Simulation summary

## hexagonal lanthanum oxide(0001)
r2SCAN+rVV10 results
surface energy σ: 0.98 J/m²

## Pd₈In₂As(113) (#123)
DFT-r2SCAN results
work function φ: 4.73 eV